When Ca2Pd4CuGa3 (space group P-4m2) is calculated with r²SCAN, the interband part of Im ε(ω) at a photon energy of 3 eV is 7.2 and the interband part of Im ε(ω) at a photon energy of 5 eV is 5.1.
We ran r²SCAN on YIr2In5 (space group Immm) and found that its interband part of Im ε(ω) at a photon energy of 3 eV is 14 and its interband part of Im ε(ω) at a photon energy of 5 eV is 9.3.